1. HfZr4N4 [I4/m], neutral Hf-site vacancy, Hf-rich: DFT-r2SCAN formation energy 2.63 eV